amorphous Si87Al13 oxynitride with 87% N
functional: r²SCAN with HSE06's shift
remark: a learned potential made the glass
theoretical Tauc-plot optical bandgap: 4.74 eV
RI at 633 nm: 1.995

a-Al₂O₃–SiO₂–B₂O₃ (39.1 mol% Al₂O₃, 55.1 mol% SiO₂, 5.8 mol% B₂O₃)
functional: r²SCAN with HSE06's shift
remark: a learned potential made the glass
theoretical Tauc-plot optical bandgap: 6.24 eV
RI at 633 nm: 1.583

amorphous Ta32Ti7Te61 oxide
functional: r²SCAN+rVV10
remark: a learned potential made the glass
volumetric mass density: 5.992 g/cm3
Young's modulus of elasticity: 57.5 GPa
⟨CN_cation⟩: 4.64
average bond length: 1.953 Å
formation energy: -1.92 eV/atom

a-Zr₀.₈₇Al₀.₁₃O₁.₅₆N₀.₂₅
functional: r²SCAN with HSE06's shift
remark: a learned potential made the glass
theoretical Tauc-plot optical bandgap: 3.91 eV
RI at 633 nm: 2.288

a-Ge₂₂Sb₁₃Te₆₅ (at.%)
functional: r²SCAN+rVV10
remark: a learned potential made the glass
volumetric mass density: 5.645 g/cm3
Young's modulus of elasticity: 22.4 GPa
⟨CN⟩: 2.71
average bond length: 2.768 Å
formation energy: 0.0367 eV/atom

a-ZnO–In₂O₃–SnO₂–GeO₂ (63.4 mol% ZnO, 9.3 mol% In₂O₃, 14.2 mol% SnO₂, 13.1 mol% GeO₂)
functional: r²SCAN+rVV10
remark: a learned potential made the glass
volumetric mass density: 5.775 g/cm3
Young's modulus of elasticity: 91.5 GPa
⟨CN_cation⟩: 4.68
average bond length: 2.012 Å
formation energy: -1.66 eV/atom

amorphous Hf59La41 oxynitride with 21% N
functional: r²SCAN+rVV10
remark: a learned potential made the glass
volumetric mass density: 8.084 g/cm3
Young's modulus of elasticity: 110 GPa
⟨CN_cation⟩: 6.24
average bond length: 2.285 Å
formation energy: -3.29 eV/atom

a-Hf₀.₅La₀.₅O₀.₇N₀.₇
functional: r²SCAN+rVV10
remark: a learned potential made the glass
volumetric mass density: 7.793 g/cm3
Young's modulus of elasticity: 97.8 GPa
⟨CN_cation⟩: 5.70
average bond length: 2.326 Å
formation energy: -2.65 eV/atom

amorphous Ge22Sb9Te45Se24
functional: DFT-r2SCAN
remark: a learned potential made the glass
static dielectric constant ε_0: 21.9

a-Ga₂O₃–ZnO–GeO₂ (28.2 mol% Ga₂O₃, 44.9 mol% ZnO, 26.9 mol% GeO₂)
functional: DFT-r2SCAN
remark: a learned potential made the glass
static dielectric constant ε_0: 11.9

a-Ge₂₈As₂₁Se₅₁ (at.%)
functional: DFT-r2SCAN
remark: a learned potential made the glass
static dielectric constant ε_0: 11.9

a-Al₂O₃–HfO₂–Ga₂O₃ (33.6 mol% Al₂O₃, 47.3 mol% HfO₂, 19.1 mol% Ga₂O₃)
functional: DFT-r2SCAN
remark: a learned potential made the glass
static dielectric constant ε_0: 12.0